Simulation summary

| compound | symmetry | case | theory | calculated band gap [eV] | experiment |
|---|---|---|---|---|---|
| In2GaAlP4 | R3m | +0.8% biaxial strain in the (0001) plane | DFT-r2SCAN | 1.19 | unstrained Al0.25Ga0.25In0.5P (alloy, F-43m): band gap = 2.25 eV (disordered alloy, at direct-indirect crossover composition) |
| orthorhombic Cd4SeSPo2 | Aem2, No. 39 | - | HISS | 0.86 | - |
| monoclinic HfZr2MoTe8 | C2/m, No. 12 | - | rev-vdW-DF2 | 0.00 | - |
| monoclinic LuTaN2O | P2_1/c, No. 14 | fixed LaTaN2O cell | DFT-PBEsol | 1.69 | - |
| monoclinic Mn2FePtNi8 | Cm, No. 8 | (100) in-plane biaxial strain of -0.8% | HISS | 0.00 | - |
| triclinic C6H6N4O2 | P-1, No. 2 | - | rVV10 | 2.31 | - |
| orthorhombic Nb2MoO8 | Cmm2, No. 35 | at a pressure of 5 GPa | DFT-HSE06 | 2.51 | - |
| hexagonal Li2Ba2AsBi | P-6m2, No. 187 | - | DFT (LDA) | 0.59 | - |
| rhombohedral Mn2CuC | R-3m, No. 166 | - | optB86b-vdW | 0.00 | - |
| Ag9InSn2 | P-6m2 | +3% biaxial strain in the (0001) plane | rev-vdW-DF2 | 0.00 | - |
| ScInSe3 | P2/m | - | MN12-SX | 0.57 | - |
| monoclinic Li2MgI4 | P2/m, No. 10 | - | GW (G0W0@r2SCAN) | 4.38 | - |
| trigonal GaGeSb | P-3m1, No. 164 | - | rev-vdW-DF2 | 0.00 | - |
| orthorhombic bismuth tungsten oxide | Aea2, No. 41 | (100) plane strained biaxially by +2%, remaining dimensions unchanged | DD-RSH-CAM | 4.44 | - |
| cubic MnRhCoSi | F-43m, No. 216 | (001) in-plane biaxial strain of -1% | DFT-HSE06 | 0.00 | - |
| β-tridymite silicon(IV) oxide | P6_3/mmc, No. 194 | [1-100], [0001] shear strain component = +1.2% | DSH | 10.56 | unstrained SiO2 (phase not stated): band gap = 8.95 eV |